Computed values

According to PBEsol ΔSCF on r²SCAN+rVV10 geometries, a surface Hf atom (bonded to 5 O and F, and to F of the adsorbate; 3.4 Å below the adsorbate-free surface's top heavy atom) beside intact adsorbed CHF3 on amorphous HfO2 with a surface fluorine density of 6.7 nm⁻² (θ = 0.84 nm⁻²) (remark: its lab check passed, but had no case like this; one small patch, and a learned potential made the glass; the surface is metastable, as it has a lower form; its calibration, in a metal, may not carry over; less sure for a transition metal in a compound) has a core-level Hf 4f7/2 binding energy (from the vacuum level of the adsorbate-free surface, calibrated to one measured line) of 22.27 eV.